Task: estimate the DD-r²SCAN + one-dimensional multiphonon theory with HSE06 coupling result for interstitial Cu in monoclinic HfO2 (P21/c) (net spin 0 μB at charge +1 and 1 μB at charge 0) (remark: one charge is never the lowest (negative U); from an extrapolated curve; near or past the s-wave limit, so it only shows fast capture; such values missed their lab check badly, and real capture can be far faster).
Answer: direct multiphonon electron capture cross-section at 300 K, charge state +1 7.8e-13 cm²

Task: estimate the HSE06 + one-dimensional multiphonon theory result for antimony substituting for silicon (SbSi) in β-Si3N4 (P63/m) (net spin moment: 0 μB for charge -1, 1 μB for charge -2) (remark: it has rearranged away from the named sites; such values missed their lab check badly, and real capture can be far faster).
Answer: direct multiphonon electron capture cross-section at 300 K, charge state -1 4.8e-21 cm², direct multiphonon electron capture cross-section at 150 K, charge state -1 7.7e-22 cm², direct multiphonon electron capture cross-section at 450 K, charge state -1 1.1e-20 cm², direct multiphonon electron capture coefficient at 300 K for the defect in charge state -1 6.7e-14 cm³/s and apparent activation energy for thermally activated electron capture, from σ_n(T) near 300 K, capture at charge -1 0.06 eV

Q: What does HSE06 + one-dimensional multiphonon theory give for the silicon-vacancy pair (SiGa–VO) in monoclinic InGaZnO4 (P2/m) (cation-ordered structure, O site coordinated by 1 Ga + 3 In, average distance 2.15 Å, total magnetic moment 1 μB for q = +2 and 0 μB for q = +1, metastable configuration for q = +1) (remark: one charge is never the lowest (negative U); the pair isn't bound at some charges; from an extrapolated curve; near or past the s-wave limit, so it only shows fast capture; such values missed their lab check badly, and real capture can be far faster)?
A: The direct multiphonon electron capture cross-section at 300 K, charge state +2 is 1.9e-12 cm², the direct multiphonon electron capture cross-section at 150 K, charge state +2 is 2.7e-12 cm², the direct multiphonon electron capture cross-section at 450 K, charge state +2 is 1.5e-12 cm², the direct multiphonon electron capture coefficient at 300 K for the defect in charge state +2 is 4.4e-05 cm³/s and the apparent activation energy for thermally activated electron capture, from σ_n(T) near 300 K, capture at charge +2 is -0.01 eV.

Q: What does HISS + one-dimensional multiphonon theory with HSE06 coupling give for interstitial H in wurtzite GaN (P63mc) (net spin 1 μB at charge 0 and 0 μB at charge -1) (remark: one charge is never the lowest (negative U); other routes probably dominate; such values missed their lab check badly, and real capture can be far faster)?
A: The hole capture cross section by direct multiphonon emission at 300 K for the defect in charge state -1 is 1.7e-22 cm².